Computed values

At the revPBE level, V2O (C222) shows a density of states N(E) averaged over approximately E_F ± 0.2 eV of 0.867 states/eV per atom and an average band velocity magnitude at E_F of 1.878 10⁵ m/s.
According to PET-MAD-S 1.6 (machine-learned potential), rhombohedral RbLiTa2O6 (R32) has an atomic volume of 12.5 A^3/atom.